| Formula | Symmetry | System | Method | Remark | Result |
|---|---|---|---|---|---|
| the reaction Ru(EtCp)(dmpd)* + O* → Ru(EtCp)* + CH3C(CH2)CHC(CH3)CH2O* on Ru(0001) precovered with 5.0 O per nm² | - | 1.59 nm² cell, dmpd: 2,4-dimethylpentadienyl | harmonic transition-state theory on rev-vdW-DF2 | this method missed its lab check on clean surfaces' barriers; the path may rise further; only an estimate, as no saddle converged; may be too fast, as any rise to the separated fragments isn't counted | log10 of the forward rate constant in s⁻¹ (200 °C, per site at unit coverages) -16.8; log10 of the forward rate constant in s⁻¹ (300 °C, per site at unit coverages) -11.6; log10 of the forward rate constant in s⁻¹ (400 °C, per site at unit coverages) -7.9 |
| a Ga vacancy near the interface of SiO2 on the polar faces of Al0.25Ga0.75N | - | 5.8 Å into the Al0.25Ga0.75N from interface 1, the metal face, (0001), of Al0.25Ga0.75N against SiO2, at a site bonded to 4 N | r²SCAN | one site in one model; a metastable level in HSE06; the defect moves or rebonds away from this site; includes a wider rearrangement of the stack; not converged with the cell's size; an unsure charge correction; a broken-symmetry spin state; the same calculation in HSE06 missed its lab check | transition level above valence band of Al0.25Ga0.75N (+3/+1) 0.25 eV |
| 4H-SiC(0001):OH, with a 1:1 ratio of OH to top-layer Si atoms | - | ordered monolayer of the silanetriol C6H3F5O3Si (O-H* + R-Si(OH)3 → O-Si(OH)2R* + H2O, R = pentafluorophenyl), surface density 3.49 molecules per nm², 2 in each cell | rev-vdW-DF2 | this kind of calculation missed its lab check; on the hexagonally stacked one of this polytype's two terraces; such tilts were far too large; the silanes aren't cross-linked | mean tilt of the tails from the surface normal 33.5 degrees |
| α-quartz SiO2 | - | substitutional carbon on the oxygen site paired with a lithium interstitial, net spin moment: 2 μB for charge +1, 1 μB for charge 0, metastable defect configuration for charge 0 | HISS | the pair isn't bound at some charges | mass-weighted displacement ΔQ between the charge states (+1/0) 1.86 amu^½ Å; largest displacement of an atom between the charge states (+1/0) 0.23 Å |
| interstitial O near the amorphous-SiO2-on-amorphous-InGaZnO4 interface (model 2) | - | 6.3 Å into the amorphous InGaZnO4 from interface 2, bonded to 1 Ga + 1 In + 1 Zn at charge +2, bonded to 1 Ga + 1 In + 1 Zn at charge -2, Fermi level at the VBM of amorphous InGaZnO4, against O2 molecules | r²SCAN | one site in one model; not checked against measurements | formation energy (charge +2) 0.93 eV; formation energy (charge +1) 0.76 eV |
| amorphous oxide with a metal composition of In:Ga:Zn = 1:4:1 | - | O atom (bonded to 1 In, 2 Ga and 1 Zn; 3.62 Å from the defect) at an O vacancy holding one H (charge +1; as H on metal; the missing O was bonded to 2 Ga and 1 Zn; nearest metals Ga at 1.7 Å, Ga at 2.2 Å, Zn at 2.7 Å, Ga at 2.9 Å and Ga at 3.5 Å) | HSE06 on r2SCAN geometries | such values missed their lab check; a learned potential made the glass | quadrupole coupling C_Q of ¹⁷O 5.19 MHz |
| amorphous oxide with a metal composition of In:Ga:Zn = 2:3:1 | - | O atom (bonded to 1 In and 2 Ga; 3.10 Å from the defect) at an O vacancy (charge 0; the missing O was bonded to 1 In and 2 Ga; nearest metals Ga at 1.5 Å, In at 1.9 Å, Ga at 2.4 Å, Ga at 3.3 Å and Ga at 3.7 Å) | HSE06 on r2SCAN geometries | such values missed their lab check; a learned potential made the glass | quadrupole coupling C_Q of ¹⁷O 6.84 MHz |
| vapor-phase ligand metathesis of WOCl4 with GeH4 giving WH(O)Cl3 and GeH3Cl | - | - | PBE0-D3(BJ)//ωB97X-D3(BJ) | not checked against measurements; part of the path wasn't followed, so the barrier may be higher | activation enthalpy at 298 K (from separated reactants, singlet path) 87.6 kJ/mol |
| gas-phase ligand exchange PtH2(MeCp)(CH3) + AlH3 → PtH3(MeCp) + AlH2(CH3) | - | - | transition-state theory with Eckart tunneling on ωB97M-V//ωB97X-D3(BJ) | not checked against measurements; part of the path wasn't followed, so the barrier may be higher | log10 of the reaction probability per collision (100 °C, high-pressure limit) -8.6; log10 of the reaction probability per collision (200 °C, high-pressure limit) -7.7; log10 of the reaction probability per collision (300 °C, high-pressure limit) -7.1; log10 of the reaction probability per collision (400 °C, high-pressure limit) -6.7 |
| the reaction Cu(hfac)2* → Cu(CF3C(O)CC(CF3)O)(hfac)* + H* on Al/Cu-terminated θ-CuAl2(101) | - | hfac: hexafluoroacetylacetonate | RPBE//rev-vdW-DF2 | a bond is so stretched that an adsorbate may be little more than its pieces; the surface itself rearranges; the barrier may be far too high, as the path may not begin at the reactant's lowest pose; it probably has a faster way to split | activation barrier from the adsorbed reactant 1.63 eV |
| bare (100) face of Si0.5Ge0.5 reconstructed into a p(2×2) pattern of tilted dimers | - | one impact of a neutral 35 eV Ar atom, normally incident, aimed 0.80 Å from a top-layer Ge atom and 1.81 Å from one 1.5 Å deep, substrate temperature 0 K, depths relative to the highest substrate atom, negative above it | r2SCAN molecular dynamics | one trajectory, not a mean | gain in potential energy (at 29.5 fs) 6.32 eV; gain in potential energy (at 37.5 fs) 3.41 eV; gain in potential energy (at 60.6 fs) 7.04 eV; gain in potential energy (at 102.7 fs) 14.32 eV; gain in potential energy (at 135.7 fs) 19.39 eV; gain in potential energy (at 182.9 fs) 22.90 eV |
| baddeleyite (ZrO2) | - | substitutional calcium on the zirconium site paired with an oxygen vacancy defect, charge +1, spin 1/2, on the O site with 3 Zr at a mean 2.09 Å, about C1 symmetry, nucleus: Zr with 7 O at 2.05 to 2.25 Å, 2.25 Å from the atom with the most spin | HSE | this charge is never the stable one | quadrupole coupling eQVzz/h of ⁹¹Zr -30.5 MHz; field-gradient asymmetry η 0.45; net spin on the atom (in its Voronoi cell) -0.014 electrons; net s spin on the atom (in its PAW sphere) -0.003 electrons; net p spin on the atom (in its PAW sphere) -0.001 electrons; net d spin on the atom (in its PAW sphere) -0.011 electrons |
| β-Ga2O3 | - | oxygen monovacancy (V_O), O site (CN = 3, incl. 2 Ga_tet), net charge +2 | r2SCAN + T-matrix | not checked against measurements; the defect's scattering is probably a little low; a charged defect's resonance can depend on the cell's size; a lower structure may have been missed; this charge state may not be the stable one | lowest resonant phonon-scattering frequency (sharp or broad, from the scattering phase shifts) 2.1 THz |
| vapor-phase ligand metathesis of BH(CH3)2 with AlH3 giving BH2CH3 and AlH2(CH3) | - | - | collision-limit rate theory on PW6B95-D3(BJ)//ωB97X-D3(BJ) | not checked against measurements; no saddle was found, and the real rate may be far lower; the pair may be trapped as a complex | log10 of an upper bound on the rate constant in cm³ molecule⁻¹ s⁻¹ (100 °C, high-pressure limit) -9.8; log10 of an upper bound on the rate constant in cm³ molecule⁻¹ s⁻¹ (200 °C, high-pressure limit) -9.6; log10 of an upper bound on the rate constant in cm³ molecule⁻¹ s⁻¹ (300 °C, high-pressure limit) -9.4; log10 of an upper bound on the rate constant in cm³ molecule⁻¹ s⁻¹ (400 °C, high-pressure limit) -9.3 |
| reaction 7 Al(CH3CH(CH2)CH3)3(g) + 2 Ni(CH2CHCH2)2(g) → Ni2Al3(s) + 4 Al(CH3CH(CH2)CH3)2(CH2CHCH2)(g) + 13 CH3C(CH2)CH3(g) + 13/2 H2(g) | - | - | optB88-vdW//rev-vdW-DF2 | this method missed its lab check, putting depositions too far uphill | electronic reaction energy 4.64 eV; reaction free energy with each gas at 1 bar (200 °C) -7.31 eV; reaction free energy with each gas at 1 bar (300 °C) -9.43 eV; reaction free energy with each gas at 1 bar (400 °C) -11.56 eV |
| orthorhombic Ni2Si | Pnma | substitutional antimony on the nickel site, most favorable crystallographically distinct site, rich conditions limited only by the pure elements or spontaneous vacancies, no other intermetallics or compounds included | PBEsol on r2SCAN geometries | not checked against measurements | solution energy (Ni-rich, Sb from bulk Sb) 4.15 eV; solution energy (Si-rich, Sb from bulk Sb) 3.22 eV |